First-principles data

1. W6B3C (space group Amm2, #38): MS-B86bl formation energy 0.0 eV/atom
2. ZrVB4 (space group P6/mmm), on the lattice of TaVB4: DFT (PBEsol) resistivity from phonons at 300 K (in the basal plane) 6.195 μΩ cm, resistivity from phonons at 300 K (along c) 8.400 μΩ cm, electron-phonon coupling constant λ 0.303, electrons' mean free path at 300 K 14.75 nm
3. kawazulite (Bi2Te2Se): r2SCAN+D3(BJ) volume 33 Å³/atom
4. ordered In0.5Ga0.5S (space group P3m1, #156): rVV10 lowest optical phonon at the zone centre (negative if imaginary) 22.26 cm⁻¹
5. ordered Ba0.8Sr0.2O (space group I4/m, #87): SOGGA mean electronic relative permittivity 4.260, long-wavelength refractive index (mean over directions) 2.064, birefringence (extraordinary less ordinary index) 0.004
6. In2AlBAs4 (space group Amm2, #38): PET-OMAD-S (machine-learned potential) bulk modulus 68 GPa
7. In3AsSb2 (space group P-4m2): r2SCAN meta-GGA density 5.568 g/cm³, mean distance to the nearest neighbour 2.757 Å, lattice constant a 4.536 Å, lattice constant c 19.21 Å, mean distance from the In site to its 4 nearest neighbours 2.778 Å
8. CuAgSn (space group R-3m, #166): HSE06 hybrid DFT formation energy 0.1 eV/atom